First-principles data

Calculations on Mo3ReS8 (P-6m2) with r2SCAN+D3(BJ)-ATM (remark: doubtful: it includes the strain energy of another functional's geometry) yield an E_f of -0.89 eV/atom.
With optB88-vdW, we obtain for RuFe2Pt (P4/mmm) (-0.5% biaxial strain in the (001) plane) an electronic density of states near the Fermi level (within about 0.4 eV) of 1.100 states/eV per atom and a largest single-site spin moment (m_max) of 2.411 μB.
Calculations on a sheet of Cr4S3OBr4 (+2% biaxial strain in its plane) with HSE03 (remark: doubtful: the step to a band edge, which was taken from another method's bands, may not hold here) yield an electron affinity of 5.26 eV.
Calculations on NbVN2 (Pmm2) (-0.5% uniaxial strain along [100]) with DFT (PBEsol) yield an average volume per atom of 9.5 Å3/atom.